* Ag1 Ca2 Co3 (space group R-3m): vdW-DF-C09 (remark: doubtful: it includes the strain energy of another functional's geometry) formation energy from the elements 0.07 eV atom⁻¹
* Ag5 Al4 (space group P6_3/mcm): r2SCAN meta-GGA formation energy from the elements 0.05 eV atom⁻¹
* Co2 Pb3 Y3 (space group C2/m): HSE06 hybrid DFT (remark: doubtful: it includes the strain energy of another functional's geometry) formation energy from the elements -0.24 eV atom⁻¹
* Pd12AuSn3 (space group P4/mmm): WC (remark: doubtful: it includes the strain energy of another functional's geometry) formation energy from the elements -0.40 eV atom⁻¹
* Co4 Hf5 W1 (space group P4/mmm): PET-OMat-S (machine-learned potential) formation energy from the elements -0.30 eV atom⁻¹
* As2 Bi6 Sb1 Sn3 (space group C2/m): WC (remark: doubtful: it includes the strain energy of another functional's geometry) formation energy from the elements 0.05 eV atom⁻¹
* Y3Cd2Al7 (space group R-3m): HSE06 hybrid DFT (remark: doubtful: it includes the strain energy of another functional's geometry) formation energy from the elements -0.41 eV atom⁻¹
* SnNi4S4 (space group I-42m): DFT-LDA (remark: doubtful: it includes the strain energy of another functional's geometry) formation energy from the elements -0.22 eV atom⁻¹
* Ag1 La4 Pd1 Sn8 (space group Cm): BEEF-vdW (remark: doubtful: it includes the strain energy of another functional's geometry) formation energy from the elements -0.61 eV atom⁻¹
* Pb4 S2 Se3 Sn1 (space group R-3m): PET-OMat-S (machine-learned potential) formation energy from the elements -0.53 eV atom⁻¹
* Ga1 Na1 S1 Se1 (space group P3m1): rev-vdW-DF2 formation energy from the elements -0.20 eV atom⁻¹
* ScTiNi (space group Pnma): SevenNet-l3i5 (machine-learned potential) (remark: doubtful: it relaxed to a cell whose proportions differ from the given one's by over 8%) formation energy from the elements -0.38 eV atom⁻¹
* In2 Mg1 Se3 Si1 Te1 (space group Cm): PBEsol+SOC (remark: doubtful: it includes the strain energy of another functional's geometry) formation energy from the elements -0.49 eV atom⁻¹
* Ge2 Ir1 Nb2 (space group P4/mbm): r2SCAN meta-GGA formation energy from the elements -0.39 eV atom⁻¹
* P8 S9 (space group R-3m): PET-MAD-S 1.6 (machine-learned potential) (remark: doubtful: it includes the strain energy of another functional's geometry) formation energy from the elements 0.07 eV atom⁻¹
* Hf1 Pt1 S3 Se3 Zr1 (space group Cm): r2SCAN meta-GGA (remark: doubtful: it includes the strain energy of another functional's geometry) formation energy from the elements -1.23 eV atom⁻¹
* Sb1 Sc1 Te1 (space group P4/nmm): DFT (PBEsol) formation energy from the elements -0.92 eV atom⁻¹
* Sr2Cu2HgO2Se2 (space group I4/mmm): MACE-MPA-0 (machine-learned potential) formation energy from the elements -1.17 eV atom⁻¹
* Ba1 Pb2 Se4 Sr1 (space group P2/m): DFT-LDA formation energy from the elements -1.28 eV atom⁻¹
* K6H2ClF3 (space group Cm): WC (remark: doubtful: it includes the strain energy of another functional's geometry) formation energy from the elements -1.73 eV atom⁻¹
* Cr3 Ta4 (space group I4/mmm): PET-OMat-S (machine-learned potential) formation energy from the elements -0.03 eV atom⁻¹
* ReMo3SSe7 (space group Pm): r²SCAN+D3(BJ) formation energy from the elements -0.64 eV atom⁻¹
* MnPd3Au4 (space group Immm): DFT-LDA (remark: doubtful: it includes the strain energy of another functional's geometry) formation energy from the elements -0.06 eV atom⁻¹
* Mo3 Re2 V2 (space group C2/m): LAK (remark: doubtful: it includes the strain energy of another functional's geometry) formation energy from the elements -0.19 eV atom⁻¹